[r²SCAN] Si8Ti2VZr (space group Pmm2): electronic density of states near the Fermi level (within about 0.4 eV) = 0.367 states/eV per atom
[PBEsol] NbO8Ti2W (space group P2/m), +1% biaxial strain in the (010) plane: electronic density of states near the Fermi level (within about 0.4 eV) = 0.475 states/eV per atom, energy difference ΔE with respect to the unstrained lattice = 2.420 meV atom⁻¹, avg. in-plane stress (+ = tension) = 4.087 GPa
[PBE] Ga4Mn (space group Im-3m), -2% uniaxial strain along [110] (remark: doubtful): electronic density of states near the Fermi level (within about 0.4 eV) = 0.353 states/eV per atom
[PBEsol] AlCCrTi (space group P3m1), -1.5% uniaxial strain along [0001]: electronic density of states near the Fermi level (within about 0.4 eV) = 0.608 states/eV per atom, energy difference ΔE with respect to the unstrained lattice = 2.374 meV atom⁻¹, uniaxial stress σ (positive in tension) = -4.174 GPa
[SCAN] AuPd (space group I4/mmm) (remark: doubtful: the average over energy may be far from the value at the Fermi level itself, and can even change the other way): electronic density of states near the Fermi level (within about 0.4 eV) = 0.728 states/eV per atom
[rev-vdW-DF2] Fe3Ni3Se8 (space group C2/m), -4.5% biaxial strain in the (001) plane: electronic density of states near the Fermi level (within about 0.4 eV) = 0.745 states/eV per atom, spin polarization near EF = -6.84 %, maximum local spin moment = 0.558 Bohr magnetons
[PBE+D3(BJ)] Al3Te4 (space group Fd-3m), on the lattice of In3Te4: electronic density of states near the Fermi level (within about 0.4 eV) = 0.340 states/eV per atom
[LDA] SnTe4W (space group Pmn21): electronic density of states near the Fermi level (within about 0.4 eV) = 0.546 states/eV per atom
[WC] HfZrNb2O8 (space group P-4m2), -1.5% biaxial strain in the (001) plane (remark: doubtful): electronic density of states near the Fermi level (within about 0.4 eV) = 0.528 states/eV per atom
[r²SCAN] thiospinel cobalt(II,III) sulfide, +1.5% biaxial strain in the (110) plane, other dimensions held: electronic density of states near the Fermi level (within about 0.4 eV) = 0.687 states/eV per atom
[SCAN] FNb4O5Rb (space group P4/mmm): electronic density of states near the Fermi level (within about 0.4 eV) = 0.199 states/eV per atom
[PBEsol] GeNi2PtSi2 (space group Pm): electronic density of states near the Fermi level (within about 0.4 eV) = 0.287 states/eV per atom